Simulation summary

amorphous InGaZnO4 (cooled at 270 K/ps), O atom (bonded to 2 In and 1 Ga; 2.37 Å from the defect) at interstitial H (charge -1; as H on metal; nearest metals Ga at 1.6 Å, Ga at 2.3 Å, In at 2.5 Å, Ga at 3.0 Å and Ga at 3.2 Å) / HSE06 on r²SCAN geometries (remark: such values missed their lab check; a learned potential made the glass; usually not the lowest form at this charge) / quadrupole coupling C_Q of ¹⁷O: 5.23 MHz